Simulation summary

MACE-MPA-0+D3(BJ) (machine-learned potential) predicts that Au2AlGaO4 (No. 166) has a polycrystalline shear modulus in the Voigt-Reuss-Hill approximation of 61.87 GPa, a polycrystalline Young's modulus (Hill) of 164.5 GPa, an elastic stiffness constant C11 of 247.2 GPa, an elastic stiffness constant C12 of 104.0 GPa, an elastic stiffness constant C13 of 92.07 GPa and an elastic stiffness constant C33 of 401.1 GPa.
DFT-r2SCAN predicts that MoInO4 (No. 65) has a polycrystalline shear modulus in the Voigt-Reuss-Hill approximation of 86.49 GPa, a polycrystalline Young's modulus (Hill) of 227.8 GPa, a largest local magnetic moment (spin contribution) of 0.910 μB, a polycrystalline Poisson's ratio ν (Hill average) of 0.317, a vL (polycrystal) of 7.161 km s⁻¹ and a speed of sound (shear waves, polycrystal) of 3.708 km s⁻¹.
EAM (force field) predicts that Ni2Cu3 (No. 71) has a polycrystalline shear modulus in the Voigt-Reuss-Hill approximation of 68.12 GPa, a polycrystalline Young's modulus (Hill) of 174.2 GPa, a polycrystalline Poisson's ratio ν (Hill average) of 0.279, a vL (polycrystal) of 4.987 km s⁻¹, a speed of sound (shear waves, polycrystal) of 2.762 km s⁻¹ and a Debye temperature from elastic wave velocities of 406.4 K.
SevenNet-0 (machine-learned potential) gives Ba2AlSnP (No. 11) a polycrystalline shear modulus in the Voigt-Reuss-Hill approximation of 12.39 GPa, a polycrystalline Young's modulus (Hill) of 32.33 GPa, a polycrystalline Poisson's ratio ν (Hill average) of 0.305, a vL (polycrystal) of 3.252 km s⁻¹, a speed of sound (shear waves, polycrystal) of 1.723 km s⁻¹ and a Debye temperature from elastic wave velocities of 173.8 K.
PET-OMat-S (machine-learned potential) predicts that MoC (molybdenum monocarbide) (No. 194) has a polycrystalline shear modulus in the Voigt-Reuss-Hill approximation of 219.6 GPa, a polycrystalline Young's modulus (Hill) of 541.1 GPa, a polycrystalline Poisson's ratio ν (Hill average) of 0.232, a vL (polycrystal) of 8.584 km s⁻¹, a speed of sound (shear waves, polycrystal) of 5.071 km s⁻¹ and a Debye temperature from elastic wave velocities of 764.0 K. As measured, MoC (hexagonal) has a Poisson's ratio of 0.204. As measured, MoC (phase not stated) has a Debye temperature of 620 K.
PET-OMat-S (machine-learned potential) predicts that NbRuCoAl (No. 47) has a polycrystalline shear modulus in the Voigt-Reuss-Hill approximation of 77.61 GPa, a polycrystalline Young's modulus (Hill) of 205.9 GPa, a polycrystalline Poisson's ratio ν (Hill average) of 0.326, a vL (polycrystal) of 6.063 km s⁻¹, a speed of sound (shear waves, polycrystal) of 3.079 km s⁻¹ and a Debye temperature from elastic wave velocities of 424.3 K.
MACE-MPA-0 (machine-learned potential) gives CsO2I (No. 15) a polycrystalline shear modulus in the Voigt-Reuss-Hill approximation of 9.36 GPa, a polycrystalline Young's modulus (Hill) of 23.54 GPa, a polycrystalline Poisson's ratio ν (Hill average) of 0.257, a vL (polycrystal) of 2.449 km s⁻¹, a speed of sound (shear waves, polycrystal) of 1.401 km s⁻¹ and a Debye temperature from elastic wave velocities of 157.7 K.
PET-OMat-S (machine-learned potential) gives TaAu5 (No. 189) a polycrystalline shear modulus in the Voigt-Reuss-Hill approximation of 47.95 GPa, a polycrystalline Young's modulus (Hill) of 131.2 GPa, an elastic stiffness constant C11 of 260.3 GPa, an elastic stiffness constant C12 of 140.3 GPa, an elastic stiffness constant C13 of 112.1 GPa and an elastic stiffness constant C33 of 240.5 GPa.